First-principles data

Compound; Case; Theory; Remark; Distance r(Na–Ge) to the nearest Ge (counting atoms neighbouring Na or its initial position) [Å]; Interatomic distance from Na to its 2nd nearest Ge among the neighbours of Na and of its original site [Å]; Interatomic distance between Na and the 3rd through 4th nearest of the germanium atoms neighboring it or its unrelaxed position [Å]; Interatomic distance between Na and the 5th through 6th closest of the germanium atoms adjacent to it or to its unrelaxed position [Å]; 7th shortest Na···Ge contact distance among Ge atoms adjacent to Na or to its initial position [Å]
diamond-cubic Ge; substitutional Na, q = -3, Na displaced from the lattice site on relaxation, similar to a vacancy–interstitial complex; DFT-PBEsol; from a small supercell, whose images affect the defect strongly; 2.76; 2.77; 2.79; 3.16; 3.18